Ti5Si3 (titanium silicide) (P63/mcm, no. 193), Cd_i migration by r2SCAN (remark: a structure wasn't relaxed in its final electronic state) → magnetic moment of Cd (in the lowest state) 0 μB, relaxation volume (in the lowest state) 21.2 Å³, shortest Cd-Ti distance (in the lowest state) 2.69 Å, shortest Cd-Si distance (in the lowest state) 2.97 Å